{"compound": "silicon-rich amorphous SiN:H network in which H makes up 13% of the atoms (Si52N56H16 cell)", "system": "reaction Si-N + H2 → Si-H + H-N of one molecule with one Si-N bond, at one 1.79 Å bond picked as typical, with the attacked Si bonded to 1 H, 2 N and 1 Si, and the leaving N to 3 Si at angles of 108° and 115° to the bond, with the molecule beside it, before it reacts", "method": "r2SCAN+rVV10", "remark": "the glass is a bond-switching model", "internuclear distance r between the attacked silicon and the leaving nitrogen [Å]": 1.79, "r(Si_attacked–H_mol) for the molecule's attacking atom [Å]": 3.56, "interatomic distance between the reacting molecule's attacking H and the migrating H [Å]": 0.74, "interatomic distance between the departing N and the migrating H [Å]": 4.30}
{"compound": "amorphous SiBCN with 8% H (modelled as Si28B24N54C8H10)", "system": "reaction Si-N + H2 → Si-H + H-N of one molecule with one Si-N bond, at one 1.86 Å bond picked for a low transition state, with the attacked Si bonded to 3 N and 1 C, and the leaving N to 3 Si at angles of 107° and 119° to the bond, in the product", "method": "r2SCAN+rVV10", "remark": "the glass is a bond-switching model", "internuclear distance r between the attacked silicon and the leaving nitrogen [Å]": 2.67, "r(Si_attacked–H_mol) for the molecule's attacking atom [Å]": 1.47, "interatomic distance between the reacting molecule's attacking H and the migrating H [Å]": 2.71, "interatomic distance between the departing N and the migrating H [Å]": 1.02}
{"compound": "amorphous SiCN:H dielectric whose H atomic fraction is 39% (represented by Si36N22C28H54)", "system": "reaction Si-N + HBr → Si-Br + H-N of one molecule with one Si-N bond, at one 1.76 Å bond picked as typical, with the attacked Si bonded to 1 H, 1 N and 2 C, and the leaving N to 3 Si at angles of 106° and 117° to the bond, at the transition state", "method": "r2SCAN+rVV10", "remark": "the glass is a bond-switching model; the highest of 2 saddles", "internuclear distance r between the attacked silicon and the leaving nitrogen [Å]": 1.81, "d(Si–Br) between the attacked atom and the Br from the molecule [Å]": 3.19, "Br(molecule)–H(transferred) distance [Å]": 1.52, "interatomic distance between the departing N and the migrating H [Å]": 1.69}
{"compound": "SiN:H (amorphous, H content 20 at.%, model Si44N62H26)", "system": "reaction Si-N + CH3OH → Si-OCH3 + H-N of one molecule with one Si-N bond, at one 1.79 Å bond picked for a low transition state, with the attacked Si bonded to 1 H and 3 N, and the leaving N to 1 H and 2 Si at angles of 119° and 126° to the bond, in the product", "method": "r2SCAN+rVV10", "remark": "the glass is a bond-switching model", "internuclear distance r between the attacked silicon and the leaving nitrogen [Å]": 2.81, "d(Si–O) between the attacked atom and the O from the molecule [Å]": 1.67, "O(molecule)–H(transferred) distance [Å]": 1.74, "interatomic distance between the departing N and the migrating H [Å]": 1.02}
{"compound": "glassy Si4O5N2", "system": "reaction Si-N + H2O → Si-OH + H-N of one molecule with one Si-N bond, at one 1.73 Å bond picked as typical, with the attacked Si bonded to 2 O and 2 N, and the leaving N to 3 Si at angles of 131° and 131° to the bond, with the molecule beside it, before it reacts", "method": "r2SCAN+rVV10", "remark": "a learned potential made the glass", "internuclear distance r between the attacked silicon and the leaving nitrogen [Å]": 1.73, "d(Si–O) between the attacked atom and the O from the molecule [Å]": 5.84, "O(molecule)–H(transferred) distance [Å]": 0.97, "interatomic distance between the departing N and the migrating H [Å]": 5.03}
{"compound": "glassy Si2N2O", "system": "reaction Si-N + HF → Si-F + H-N of one molecule with one Si-N bond, at one 1.75 Å bond picked as typical, with the attacked Si bonded to 1 O and 3 N, and the leaving N to 3 Si at angles of 87° and 134° to the bond, in the product", "method": "r2SCAN+rVV10", "remark": "a learned potential made the glass; other bonds change too", "internuclear distance r between the attacked silicon and the leaving nitrogen [Å]": 2.93, "d(Si–F) between the attacked atom and the F from the molecule [Å]": 1.67, "F(molecule)–H(transferred) distance [Å]": 3.78, "interatomic distance between the departing N and the migrating H [Å]": 1.03}
{"compound": "amorphous SiOCN with 11% H (modelled as Si40O40N18C10H14)", "system": "reaction Si-N + HCl → Si-Cl + H-N of one molecule with one Si-N bond, at one 1.72 Å bond picked as typical, with the attacked Si bonded to 2 O and 2 N, and the leaving N to 3 Si at angles of 122° and 127° to the bond, in the product", "method": "r2SCAN+rVV10", "remark": "the glass is a bond-switching model; the attacked bond doesn't fully break", "internuclear distance r between the attacked silicon and the leaving nitrogen [Å]": 1.88, "d(Si–Cl) between the attacked atom and the Cl from the molecule [Å]": 2.47, "Cl(molecule)–H(transferred) distance [Å]": 2.18, "interatomic distance between the departing N and the migrating H [Å]": 1.04}